Calculated properties

| Crystal | Space group | Functional | Remark | Result |
|---|---|---|---|---|
| Li3NbO4 | P21/m | r2SCAN+rVV10 | with a line 90% as strong at 129 cm⁻¹ | strongest Raman line between 120 and 400 cm⁻¹ 353 cm⁻¹ |
| AlSr2LiSi2 | Ibam | r2SCAN meta-GGA | - | volume 23.9 Å³ per atom |
| K2MgPd2 | P4/nmm | r2SCAN meta-GGA | - | mean ε2 of the transitions between bands from 800 to 2500 nm 10.7; mean absorption of a small sphere in water from 700 to 1350 nm 14.3 μm² per μm³; mean absorption of a small sphere in water from 400 to 700 nm 66.1 μm² per μm³ |
| Pb3Po2Se | P-3m1 | r2SCAN+rVV10 | - | volume 33.6 Å³ per atom |